Simulation summary

According to AM05, Te substituting for Se in TiSnS3Se in Imm2 (1 in 6) (remark: doubtful: it includes the strain energy of another functional's geometry) has a substitution energy E_sub of 0.45 eV.

According to vdW-DF3-opt2, Al at the Zn position in YInZnS3 in Cmcm (1/6 substitution) (remark: doubtful: it includes the strain energy of another functional's geometry) has a substitution energy E_sub of 0.72 eV.

According to PBEsol, K at the Bi position (site 2 of 2) in BiTaO4 in P-1 (1/4 substitution) has a substitution energy E_sub of 1.71 eV.

According to r2SCAN, Zr substituting for Hf in Hf4Mn in I4/m (1 in 20) has a substitution energy E_sub of 0.05 eV.

At the optB86b-vdW level, Bi at the Se position (site 9 of 9) in Ta4MoSSe9 in Cm (1/27 substitution) (remark: doubtful: it includes the strain energy of another functional's geometry) shows a substitution energy E_sub of 2.01 eV.

At the HSE06 level, In at the Ir position in MoIr3 in P63/mmc (1/18 substitution) shows a substitution energy E_sub of 1.78 eV.

According to MACE-MPA-0 (machine-learned potential), Re at the Nb position in fergusonite LaNbO4 (1/4 substitution) has a substitution energy E_sub of 4.92 eV.

At the PET-OMat-S (machine-learned potential) level, Ir at the Pt position in NbPtSi in Pnma (1/8 substitution) shows a substitution energy E_sub of -0.12 eV.

According to HSE06, N at the B position (site 1 of 3) in YB4 in P4/mbm (1/32 substitution) has a substitution energy E_sub of 2.89 eV.

According to PBEsol, Cl substituting for C in Ni6In2C in P4/mmm (1 in 4) has a substitution energy E_sub of 1.40 eV.

According to r2SCAN+D3(BJ)-ATM, N substituting for O (site 2 of 4) in CaTiGe2O7 in C2 (1 in 21) (remark: doubtful: it includes the strain energy of another functional's geometry) has a substitution energy E_sub of 4.74 eV.

According to AM05, Bi at the Se position (next to 1 Ba, 3 Sn and 2 Sr) in BaSrSn2Se4 in P2/m (1/16 substitution) (remark: doubtful: it includes the strain energy of another functional's geometry) has a substitution energy E_sub of 2.39 eV.